First-principles data

Task: estimate the r2SCAN+rVV10 with independent particles and r2SCAN+rVV10's gap, at 2000 nm result for InOCl [Pmmn] (gap: own, wavelength: 2000, thickness: 500).
Answer: refractive index at 2000 nm, if that lies below the direct gap 1.92 and birefringence at 2000 nm, if that lies below the direct gap 0.110

Task: estimate the r2SCAN+rVV10 with independent particles and r2SCAN+rVV10's gap, at 2000 nm result for potassium thallium telluride (KTlTe3) [C2/c, no. 15] (gap: own, wavelength: 2000, thickness: 500).
Answer: refractive index at 2000 nm, if that lies below the direct gap 4.20 and birefringence at 2000 nm, if that lies below the direct gap 2.058